Computed values

Within r2SCAN+rVV10, GeSb3Se6 [R3] is found to have a Fermi-level density of states g(EF) in the presence of SOC of 0.30 per eV per atom.

Within DFT-r2SCAN, Sn3Y4La2O2 [I4/mmm] is found to have a Fermi-level density of states g(EF) in the presence of SOC of 0.44 per eV per atom.

Zn3Au2La [P6/mmm] was studied in DFT-r2SCAN, where its Fermi-level density of states g(EF) in the presence of SOC equals 0.55 per eV per atom.

Sn6V6Y [P6/mmm] was studied in DFT-r2SCAN, where its Fermi-level density of states g(EF) in the presence of SOC equals 0.31 per eV per atom.

Within DFT-r2SCAN, Sn2PtY [P4/nmm] is found to have a Fermi-level density of states g(EF) in the presence of SOC of 0.28 per eV per atom.

Pd8SbSe2 [C2/m] was studied in DFT-r2SCAN, where its Fermi-level density of states g(EF) in the presence of SOC equals 0.45 per eV per atom.

Hf4Zr4In3 [Immm] was studied in DFT-r2SCAN, where its Fermi-level density of states g(EF) in the presence of SOC equals 0.65 per eV per atom.

Within DFT-r2SCAN, Ti5Nb2Au [I4/mmm] is found to have a Fermi-level density of states g(EF) in the presence of SOC of 1.10 per eV per atom.

Pt2RhFe3 [P4/mmm] was studied in DFT-r2SCAN, where its Fermi-level density of states g(EF) in the presence of SOC equals 0.56 per eV per atom and its atomization energy per atom with SOC equals 5.16 eV/atom.

SnZnAg4 [P4/mmm] was studied in DFT-r2SCAN, where its Fermi-level density of states g(EF) in the presence of SOC equals 0.25 per eV per atom.

Within r2SCAN+rVV10, Y4BiAs2 [Cmcm] is found to have a Fermi-level density of states g(EF) in the presence of SOC of 0.51 per eV per atom.

In11Pt6La5 [Cmmm] was studied in DFT-r2SCAN, where its Fermi-level density of states g(EF) in the presence of SOC equals 0.24 per eV per atom.